At the r2SCAN level, Ag2ZnGeS4 (Pmn21) shows a strongest infrared line of 350 cm-1, a strongest infrared line's intensity of 336 km/mol, a total infrared intensity of 1876 km/mol and a highest polar longitudinal frequency of 408 cm-1.
At the r2SCAN level, ZnS (P3m1) shows a strongest infrared line of 274 cm-1, a strongest infrared line's intensity of 331 km/mol, a total infrared intensity of 533 km/mol and a highest polar longitudinal frequency of 343 cm-1. Measurements on ZnS (phase not stated) find a zone-centre LO phonon of 43.6 meV.
According to r2SCAN+rVV10 and r2SCAN, β-InSe (P63/mmc) has a strongest infrared line of 176 cm-1, a strongest infrared line's intensity of 238 km/mol, a total infrared intensity of 265 km/mol and a highest polar longitudinal frequency of 212 cm-1.
According to r2SCAN+U and HSE06, MoHf2Ba3O9 (C2/m) has a strongest infrared line of 195 cm-1, a strongest infrared line's intensity of 2753 km/mol, a total infrared intensity of 18879 km/mol and a highest polar longitudinal frequency of 798 cm-1.
According to r2SCAN, Ti2Y2O7 (Cmc21) has a strongest infrared line of 316 cm-1, a strongest infrared line's intensity of 1899 km/mol, a total infrared intensity of 13970 km/mol and a highest polar longitudinal frequency of 897 cm-1.
According to r2SCAN+rVV10 and r2SCAN, Ca6Sb2AsP (P21/c) has a strongest infrared line of 285 cm-1, a strongest infrared line's intensity of 551 km/mol, a total infrared intensity of 3966 km/mol and a highest polar longitudinal frequency of 321 cm-1.
At the r2SCAN and HSE06 level, MnMg2CaS4 (I4/mmm) shows a strongest infrared line of 156 cm-1, a strongest infrared line's intensity of 1782 km/mol, a total infrared intensity of 4248 km/mol and a highest polar longitudinal frequency of 393 cm-1.
According to r2SCAN, AgBS2 (P21) has a strongest infrared line of 860 cm-1, a strongest infrared line's intensity of 862 km/mol, a total infrared intensity of 1852 km/mol and a highest polar longitudinal frequency of 919 cm-1.
According to r2SCAN, hexagonal La2O2S has a strongest infrared line of 290 cm-1, a strongest infrared line's intensity of 1975 km/mol, a total infrared intensity of 4183 km/mol and a highest polar longitudinal frequency of 521 cm-1.
At the r2SCAN and HSE06 level, Gd4Ca3O9 (R3) shows a strongest infrared line of 338 cm-1, a strongest infrared line's intensity of 3485 km/mol, a total infrared intensity of 13103 km/mol and a highest polar longitudinal frequency of 644 cm-1.
At the r2SCAN+U and HSE06 level, CaFeF6 (P-1) shows a strongest infrared line of 480 cm-1, a strongest infrared line's intensity of 658 km/mol, a total infrared intensity of 2586 km/mol and a highest polar longitudinal frequency of 721 cm-1.
According to r2SCAN, matlockite-type PrOCl has a strongest infrared line of 344 cm-1, a strongest infrared line's intensity of 1181 km/mol, a total infrared intensity of 1767 km/mol and a highest polar longitudinal frequency of 545 cm-1.
According to r2SCAN+rVV10 and r2SCAN, IrInSe3 (R-3) has a strongest infrared line of 223 cm-1, a strongest infrared line's intensity of 111 km/mol, a total infrared intensity of 702 km/mol and a highest polar longitudinal frequency of 232 cm-1.
According to r2SCAN, FeSr2H6 (Fm-3m) has a strongest infrared line of 1509 cm-1, a strongest infrared line's intensity of 4157 km/mol, a total infrared intensity of 5768 km/mol and a highest polar longitudinal frequency of 1567 cm-1.
At the PBEsol+U level, MnBaAsF (P4/nmm) shows a strongest infrared line of 192 cm-1, a strongest infrared line's intensity of 364 km/mol, a total infrared intensity of 1099 km/mol and a highest polar longitudinal frequency of 337 cm-1.
At the r2SCAN+rVV10 and r2SCAN level, kermesite (Sb2OS2) shows a strongest infrared line of 572 cm-1, a strongest infrared line's intensity of 913 km/mol, a total infrared intensity of 4275 km/mol and a highest polar longitudinal frequency of 630 cm-1.
According to r2SCAN, Mg3TeO6 (R3) has a strongest infrared line of 454 cm-1, a strongest infrared line's intensity of 1229 km/mol, a total infrared intensity of 6114 km/mol and a highest polar longitudinal frequency of 771 cm-1.
At the r2SCAN+U and HSE06 level, Fe4Cu3LaO12 (Im-3) shows a strongest infrared line of 473 cm-1, a strongest infrared line's intensity of 11227 km/mol, a total infrared intensity of 19358 km/mol and a highest polar longitudinal frequency of 642 cm-1.
At the r2SCAN+U and HSE06 level, graftonite-type Mn3(PO4)2 (P21/c) shows a strongest infrared line of 1018 cm-1, a strongest infrared line's intensity of 1611 km/mol, a total infrared intensity of 8515 km/mol and a highest polar longitudinal frequency of 1141 cm-1.
At the r2SCAN+rVV10 and r2SCAN level, rhombohedral YOCl shows a strongest infrared line of 387 cm-1, a strongest infrared line's intensity of 995 km/mol, a total infrared intensity of 1479 km/mol and a highest polar longitudinal frequency of 580 cm-1.
According to r2SCAN, MgAl6O10 (Cm) has a strongest infrared line of 510 cm-1, a strongest infrared line's intensity of 979 km/mol, a total infrared intensity of 12662 km/mol and a highest polar longitudinal frequency of 925 cm-1.
According to r2SCAN+rVV10 and r2SCAN, Al2GaBiSe6 (C2/c) has a strongest infrared line of 411 cm-1, a strongest infrared line's intensity of 949 km/mol, a total infrared intensity of 2914 km/mol and a highest polar longitudinal frequency of 444 cm-1.
At the r2SCAN level, In5RbS8 (C2/m) shows a strongest infrared line of 219 cm-1, a strongest infrared line's intensity of 1096 km/mol, a total infrared intensity of 5710 km/mol and a highest polar longitudinal frequency of 359 cm-1.
At the r2SCAN level, Y2MoSiO8 (I-4) shows a strongest infrared line of 778 cm-1, a strongest infrared line's intensity of 4554 km/mol, a total infrared intensity of 11688 km/mol and a highest polar longitudinal frequency of 943 cm-1.